Relaxed structures from a DFT study of interstitial C near the interface of SiO2 on 4H-SiC(1-100)

They can include metastable forms and reference structures, such as a clean host or a free molecule. Learned potentials proposed many of the starting structures, and made any amorphous part.

A periodic cell (C161H8O138Si224, charge +1, net moment 1 μB), relaxed in HSE06:
531
Lattice="12.3112 10.0772 0 -12.3112 10.0772 0 -0.1149 0.7693 25.09" pbc="T T T"
C -7.7 7.192 0.144
Si -4.678 5.167 0.199
Si 4.519 5.28 0.203
C -4.538 7.074 0.194
C 4.608 7.191 0.196
H -9.275 10.035 0.176
H 3.037 10.028 0.198
Si -4.676 15.215 0.208
Si 4.53 15.355 0.177
C 1.477 17.259 0.215
Si 1.479 5.294 0.331
C 7.652 7.1 0.335
C 1.489 7.184 0.261
Si 1.481 15.368 0.314
Si -1.56 5.148 0.374
C -1.564 7.04 0.386
Si -1.565 15.21 0.381
C -1.594 17.1 0.366
Si 3.026 2.786 1.129
C -3.156 4.544 1.15
Si -9.256 7.763 1.116
Si -6.142 7.771 1.05
Si 3.024 12.865 1.129
C -6.23 14.661 1.056
C 6.077 14.653 1.058
Si -0.017 2.65 1.171
C -0.008 4.535 1.191
C 3.034 4.678 1.204
Si -3.096 7.759 1.209
Si -0.032 7.761 1.206
Si 3.043 7.764 1.159
Si 6.078 7.778 1.207
Si 9.232 7.779 1.231
C -9.269 9.631 1.197
C -0.077 9.641 1.213
C 3.041 9.632 1.222
C 6.155 9.65 1.214
C -6.143 9.656 1.166
C -3.118 9.657 1.195
C 9.191 9.654 1.21
Si -0.016 12.723 1.174
Si -6.215 12.76 1.151
Si -3.129 12.767 1.247
Si 6.096 12.769 1.157
C -3.164 14.628 1.15
C -0.011 14.613 1.182
C 3.033 14.758 1.187
Si -0.031 17.836 1.179
C -0.081 19.713 1.202
Si -3.126 2.704 1.251
C 1.528 2.085 2.035
Si -10.81 10.27 2.048
Si -7.719 10.278 2.026
C -7.762 12.181 2.01
C 1.529 12.167 2.042
C 4.547 12.184 2.016
C -1.568 2.081 2.085
Si -4.647 10.265 2.101
Si -1.59 10.264 2.112
Si 1.495 10.274 2.062
Si 4.577 10.29 2.06
Si 7.66 10.274 2.127
Si 10.731 10.268 2.121
C -4.681 12.165 2.08
C -1.57 12.163 2.084
C 7.633 12.164 2.084
Si -6.202 5.219 2.88
Si -3.132 5.215 2.931
Si 6.102 5.215 2.907
C -6.163 7.118 2.85
C 3.046 7.139 2.943
C 6.111 7.113 2.944
Si -3.137 15.29 2.942
C -0.034 17.18 2.937
C 3.048 17.219 2.908
Si -0.029 5.202 2.963
Si 3.039 5.251 2.968
C -3.106 7.11 2.957
C -0.028 7.102 2.96
Si -0.029 15.279 2.958
Si 3.043 15.332 2.951
C -3.12 17.189 2.957
Si -1.571 2.707 3.847
Si 1.511 2.706 3.822
C -4.67 4.596 3.808
C -1.585 4.592 3.826
C 4.579 4.596 3.818
Si -4.651 7.736 3.816
Si -1.568 7.734 3.848
Si 1.504 7.749 3.844
Si 7.652 7.742 3.849
Si -7.711 7.753 3.779
Si 4.574 7.756 3.84
C -10.814 9.635 3.823
C -7.719 9.642 3.805
C 1.495 9.638 3.837
C 4.585 9.644 3.832
Si -7.746 12.783 3.807
Si -4.663 12.781 3.842
Si -1.573 12.782 3.847
Si 1.51 12.787 3.825
Si 4.566 12.793 3.809
Si 7.649 12.788 3.844
C -4.671 14.673 3.815
C -1.587 14.672 3.822
C 1.509 14.677 3.844
C 4.582 14.682 3.807
Si -1.564 17.813 3.847
Si 1.511 17.826 3.823
C 1.508 4.595 3.853
C -4.646 9.625 3.853
C -1.578 9.623 3.864
C 7.665 9.626 3.871
C 10.735 9.622 3.867
Si -0.03 0.186 4.732
C -0.031 2.082 4.714
Si -9.266 10.26 4.702
Si -6.191 10.263 4.712
Si -3.112 10.259 4.742
Si -0.036 10.264 4.733
Si 3.037 10.267 4.719
Si 6.116 10.269 4.729
C -9.271 12.156 4.702
C -6.204 12.158 4.695
C -3.115 12.158 4.722
C -0.033 12.162 4.714
C 3.039 12.162 4.706
C 6.107 12.161 4.696
C 9.198 12.158 4.723
Si 9.203 10.263 4.751
Si -4.657 5.228 5.591
Si -1.578 5.227 5.604
Si 1.5 5.227 5.628
Si 4.581 5.226 5.599
C -7.718 7.126 5.567
C -4.648 7.119 5.591
C -1.57 7.117 5.616
C 1.505 7.121 5.621
C 4.583 7.123 5.607
C 7.665 7.118 5.609
Si -4.656 15.303 5.603
Si -1.577 15.303 5.605
Si 1.502 15.306 5.62
Si 4.584 15.308 5.585
C -1.57 17.193 5.612
C 1.507 17.2 5.604
Si -0.039 2.708 6.488
C -3.112 4.596 6.483
C -0.048 4.597 6.502
C 3.046 4.594 6.501
Si -6.183 7.746 6.473
Si -3.11 7.744 6.494
Si -0.038 7.744 6.512
Si 3.046 7.743 6.505
Si 6.126 7.747 6.492
C -9.269 9.631 6.478
C -6.185 9.633 6.48
C -3.103 9.633 6.507
C -0.037 9.632 6.503
C 3.039 9.633 6.491
C 6.126 9.633 6.492
C 9.211 9.633 6.513
Si -9.274 12.781 6.475
Si -6.192 12.78 6.464
Si -3.106 12.783 6.497
Si -0.04 12.786 6.488
Si 3.037 12.786 6.477
Si 6.119 12.784 6.465
Si 9.205 12.785 6.498
C -6.196 14.669 6.47
C -3.11 14.673 6.486
C -0.047 14.675 6.498
C 3.048 14.676 6.494
C 6.115 14.671 6.464
Si -3.105 17.823 6.503
Si -0.033 17.821 6.505
Si 3.055 17.82 6.481
C -0.033 19.708 6.5
C -7.728 12.155 7.325
C 4.583 12.156 7.326
C -1.564 2.089 7.396
C 1.492 2.079 7.357
Si -10.808 10.262 7.378
Si -7.727 10.26 7.355
Si -4.645 10.264 7.373
Si -1.566 10.267 7.4
Si 1.499 10.265 7.383
Si 4.582 10.262 7.363
Si 7.668 10.266 7.379
Si 10.75 10.268 7.402
C -4.652 12.158 7.352
C -1.566 12.167 7.396
C 1.491 12.159 7.358
C 7.659 12.158 7.352
C -6.171 7.118 8.239
Si -6.193 15.302 8.24
Si 6.118 15.303 8.233
Si -3.106 5.23 8.263
Si -0.055 5.227 8.285
Si 3.049 5.223 8.288
C -3.105 7.122 8.267
C -0.043 7.119 8.292
C 3.055 7.117 8.282
C 6.141 7.116 8.253
Si -3.104 15.306 8.267
Si -0.053 15.304 8.283
Si 3.05 15.302 8.282
C -3.101 17.199 8.273
C -0.041 17.196 8.286
C 3.058 17.196 8.265
Si 1.482 2.697 9.126
C -4.659 4.596 9.091
C 1.484 4.588 9.148
Si -7.692 7.732 9.139
Si -4.641 7.749 9.149
Si 4.618 7.732 9.149
C -7.718 9.616 9.117
C -4.634 9.634 9.141
C 4.593 9.616 9.124
C 7.68 9.634 9.146
Si -7.722 12.782 9.078
Si -4.651 12.785 9.12
Si 1.482 12.776 9.126
Si 4.589 12.783 9.078
Si 7.66 12.786 9.12
C -4.658 14.672 9.095
C 1.485 14.666 9.146
Si -1.562 2.714 9.186
C -1.588 4.606 9.209
C 4.604 4.594 9.167
Si -1.586 7.75 9.185
Si 1.507 7.744 9.159
Si 7.674 7.749 9.156
C -10.813 9.63 9.154
C -1.558 9.639 9.176
C 1.496 9.631 9.158
C 10.757 9.638 9.178
Si -1.563 12.791 9.186
C -1.586 14.683 9.21
C 4.605 14.672 9.163
Si -1.581 17.826 9.187
Si 1.511 17.821 9.151
C -9.263 12.123 9.905
C 3.048 12.123 9.904
C 6.107 12.147 9.95
Si -9.254 10.227 10.005
Si 3.056 10.227 10.008
Si -6.185 10.264 9.988
Si -3.098 10.275 10.045
Si 6.127 10.265 9.992
Si 9.216 10.275 10.047
C -6.205 12.147 9.95
C -3.119 12.157 10.015
C 9.193 12.157 10.014
C -0.017 2.098 10.106
Si -0.027 10.273 10.086
C -0.018 12.176 10.105
Si -0.024 20.348 10.087
Si -4.665 5.235 10.836
Si -4.664 15.312 10.841
Si 1.479 5.236 10.915
C -7.647 7.114 10.922
C -4.633 7.134 10.929
C 1.515 7.127 10.931
C 4.665 7.113 10.931
C 7.681 7.134 10.936
Si 1.479 15.312 10.913
C 1.516 17.203 10.926
Si 4.647 5.22 10.978
Si -1.597 5.258 11.014
C -1.603 7.152 10.989
Si -1.596 15.334 11.018
Si 4.647 15.297 10.974
C -1.601 17.228 10.991
Si -9.278 12.777 11.601
Si 3.033 12.776 11.6
C 3.031 4.587 11.734
Si -6.245 12.752 11.702
Si 6.067 12.753 11.7
C 3.032 14.664 11.731
C -3.192 4.564 11.772
Si 3.108 7.696 11.771
Si -6.137 7.805 11.825
Si -0.032 7.766 11.802
Si 6.176 7.806 11.829
C -9.238 9.568 11.786
C 3.074 9.568 11.788
C -6.174 9.678 11.752
C -3.091 9.697 11.833
C 6.139 9.679 11.755
C 9.223 9.698 11.836
Si -3.104 12.762 11.787
Si 9.209 12.763 11.784
C -6.105 14.625 11.846
C -3.193 14.641 11.777
C 6.207 14.626 11.844
Si -0.031 17.839 11.807
Si 3.109 17.773 11.765
Si -0.014 2.755 11.921
C -0.048 4.652 11.921
Si -3.14 7.821 11.867
C -0.019 9.629 11.881
Si -0.014 12.829 11.922
C -0.047 14.725 11.923
Si -3.137 17.898 11.87
C -0.018 19.703 11.885
C 1.614 2.053 12.647
Si -7.72 10.28 12.639
Si 4.591 10.281 12.641
C 1.615 12.129 12.648
C -7.798 12.169 12.575
C -4.71 12.198 12.626
C 4.514 12.169 12.572
C 7.603 12.199 12.623
C -1.577 2.091 12.707
Si -10.738 10.224 12.686
Si 1.571 10.223 12.686
Si -4.665 10.332 12.664
Si 7.649 10.334 12.663
C -1.578 12.165 12.708
Si -1.55 10.293 12.79
Si 10.764 10.297 12.791
O -3.614 4.941 13.124
O -3.617 15.019 13.129
O 3.279 6.922 13.222
O 3.28 16.999 13.215
O -0.07 7.111 13.301
O -0.076 17.177 13.305
Si 2.986 5.332 13.438
Si 2.987 15.41 13.435
O -5.927 7.505 13.452
O 6.388 7.508 13.457
O -3.342 7.566 13.496
Si -5.157 14.521 13.506
Si 7.159 14.521 13.502
O -3.337 17.646 13.501
Si 0.082 5.517 13.603
Si 0.082 15.583 13.61
H -1.647 2.482 13.73
H -1.648 12.556 13.732
O 2.124 2.528 13.926
O 2.126 12.605 13.925
O -4.999 12.911 13.863
O 7.314 12.911 13.86
H -7.679 9.83 14.044
H 4.632 9.832 14.046
Si -8.547 12.855 14.108
Si 3.767 12.857 14.105
O 1.56 5.247 14.179
O -10.567 9.728 14.22
O -4.704 9.724 14.177
O 1.743 9.716 14.215
O 7.611 9.729 14.178
O 1.564 15.324 14.18
O 4 4.402 14.309
Si -4.655 8.098 14.325
Si 7.66 8.103 14.326
O 4.003 14.481 14.305
O -1.481 9.836 14.365
O 10.832 9.85 14.371
O -5.66 5.119 14.84
O -0.925 5.128 14.8
O -5.673 15.198 14.841
O -0.916 15.165 14.807
O -8.101 12.155 15.467
O 4.216 12.16 15.463
O 2.804 7.738 15.748
Si 1.78 9.002 15.66
O 2.809 17.818 15.728
Si 1.782 19.08 15.659
O -4.647 7.818 15.918
O 7.668 7.829 15.921
Si -1.114 9.41 15.889
Si -1.106 19.496 15.891
O 0.254 8.535 15.956
O 0.255 18.612 15.951
Si -0.943 4.679 16.348
O -1.218 3.083 16.363
O -7.206 6.412 16.431
O -1.27 13.161 16.442
Si -0.954 14.746 16.367
Si -6.191 15.233 16.365
Si 6.132 15.236 16.362
O 5.089 6.403 16.458
O -2.336 8.652 16.591
O -2.329 18.741 16.598
O 2.311 10.095 16.744
Si -8.294 7.526 16.799
Si 4.007 7.527 16.825
O -10.006 10.084 16.76
O -0.808 10.684 16.815
O 11.523 10.685 16.831
Si -8.087 12.907 16.899
Si 4.223 12.914 16.894
O -6.799 13.853 16.944
O 5.503 13.866 16.942
O 2.985 3.85 17.075
O 0.479 4.923 17.124
O -2.155 5.398 17.114
O -7.657 9.024 17.054
O 4.653 9.023 17.071
O 2.971 13.917 17.072
O 0.47 14.987 17.137
O -2.161 15.502 17.108
O -4.858 5.248 17.236
Si -3.783 8.328 17.228
Si 8.533 8.339 17.227
O -4.867 15.343 17.233
Si -0.578 2.054 17.429
Si -0.6 12.105 17.466
O 0.97 2.424 17.707
Si -8.683 10.139 17.704
Si 3.628 10.153 17.698
O 0.952 12.481 17.7
Si 1.568 3.928 17.82
Si 1.555 13.979 17.821
O -8.103 11.64 17.912
O 4.219 11.647 17.905
Si -3.495 5.505 18.008
O -4.499 9.608 17.975
O 7.827 9.62 17.982
Si -3.502 15.595 18
O 3.291 7.12 18.227
O 3.303 17.179 18.195
O -3.612 7.115 18.325
O -3.615 17.205 18.329
O -1.269 2.26 18.87
O -1.254 12.244 18.931
O -3.431 4.352 19.164
O -9.038 9.575 19.185
O 3.248 9.616 19.18
O -3.448 14.444 19.16
O 1.867 4.353 19.35
O 1.85 14.374 19.358
Si -8.83 7.999 19.529
Si -4.247 10.186 19.499
Si 8.112 10.186 19.503
Si 3.395 8.043 19.552
O -2.671 9.802 19.629
O 9.702 9.798 19.58
O -4.403 11.845 19.761
O 7.955 11.832 19.808
O -7.323 7.757 20.031
O -0.231 18.347 20.036
O 4.893 7.803 20.117
O -0.534 8.22 20.337
Si -3.754 13.299 20.296
Si 8.604 13.311 20.33
Si -0.964 2.229 20.459
O 2.168 7.662 20.504
O -5.214 9.312 20.511
O 7.131 9.285 20.504
Si -1.018 12.272 20.531
Si -1.333 19.472 20.483
O 2.345 17.629 20.562
Si 1.262 4.391 20.844
Si -1.587 9.4 20.75
Si 1.239 14.437 20.847
O 11.717 10.778 20.865
O 0.232 3.159 20.983
O 0.461 5.792 21.022
O 0.185 13.225 21.017
O 0.478 15.876 20.982
Si 0.802 17.465 20.969
O -2.347 2.772 21.09
Si 0.679 7.395 21.063
Si -6.128 8.059 21.062
Si 6.165 8.065 21.06
O -0.754 10.763 21.062
O -2.407 12.882 21.089
O 6.981 6.663 21.249
O -5.319 6.668 21.282
O -4.564 14.199 21.431
O 7.844 14.235 21.468
O -2.08 18.811 21.726
O 2.469 4.187 21.942
O -2.568 8.954 21.947
O 2.444 14.231 21.944
Si -4.471 15.667 22.112
Si -4.461 5.627 22.189
O -2.947 16.33 22.197
O -3.028 6.412 22.387
O -6.856 8.338 22.476
O 5.488 8.316 22.519
O 0.637 18.032 22.474
O 0.651 7.914 22.581
Si -2.586 17.787 22.771
Si -2.902 7.888 23.079
O 8.165 8.356 23.129
O -9.376 8.999 23.133
O 2.952 8.967 23.162
Si 2.75 4.528 23.498
Si 2.742 14.587 23.493
Si -7.83 8.929 23.597
Si 4.49 8.915 23.636
Si 1.4 18.877 23.616
O -4.968 5.449 23.732
Si 1.414 8.798 23.671
O -11.571 10.301 23.684
O 0.776 10.308 23.714
O -7.319 10.484 23.734
O -4.887 15.634 23.7
O 4.098 5.44 23.777
O 4.992 10.473 23.754
O 4.09 15.494 23.762
O 1.464 5.432 23.921
O -4.287 8.234 23.91
O 7.655 10.933 23.928
O 10.479 10.922 23.91
O -4.656 10.984 23.877
O -1.815 10.954 23.915
O 1.454 15.5 23.906
H -1.619 5.498 24.056
O -1.642 8.124 24.076
H -1.647 15.575 24.054
O -1.707 18.154 24.052
C 7.479 8.408 24.153
Si -0.336 1.037 24.578
O 2.863 3.28 24.571
Si -0.327 11.115 24.586
Si -6.132 11.195 24.564
Si 6.163 11.176 24.606
Si -3.237 11.289 24.621
Si 9.081 11.297 24.644
O 2.854 13.345 24.573
O -0.111 2.651 24.781
O -0.095 12.733 24.786
O -6.346 12.806 24.758
O 5.968 12.781 24.776
O -3.233 12.913 24.832
O 9.077 12.908 24.836
